Computed values

When As on Si's site next to interstitial N in diamond cubic Si in Fd-3m (charge +1, spin 1/2, about C1 symmetry, nucleus: Si with 4 Si at 2.33 to 2.36 Å, 3.72 Å from the atom with the most spin, the lower in isotropic coupling's size of 2 such) is calculated with PBEsol on HSE06 geometries (remark: this charge is never the stable one; the isotropic part lacks core polarization), the isotropic ²⁹Si hyperfine coupling a is -16.5 MHz and the axial ²⁹Si hyperfine coupling b (A∥ = a + 2b) is -3.05 MHz.
We ran r²SCAN+rVV10 on the reaction O-H* + WCl5 → O-WCl4* + HCl at a full inhibitor layer of acetic acid (bound by AcOH + OH* → C2H3O2* + H2O; 3.4 per nm²), less one molecule per cell, on a-SiO2 with a surface OH coverage of 4.1 per nm² (1.45 nm² periodic slab model) (remark: an unconfirmed saddle; one patch of a glass that a learned potential made; the slab has a lower form) and found that its reacting H-Cl distance at the transition state is 1.44 Å, its reacting W-O distance at the transition state is 2.03 Å, its reacting O-H distance at the transition state is 1.40 Å and its reacting W-Cl distance at the transition state is 2.67 Å.